Calculated properties

## Nb2WMo in F-43m, neutral niobium-on-molybdenum antisite defect, 32-atom host supercell, chemical potentials taken from the elemental phases
rMS-RPBEl results
remark: doubtful: it includes the strain energy of another functional's geometry
formation energy: 0.14 eV

## Zr2TaGe2 in P4/mbm, neutral tantalum vacancy defect, 40-atom host supercell, chemical potentials taken from the elemental phases
r²SCAN results
formation energy: 2.38 eV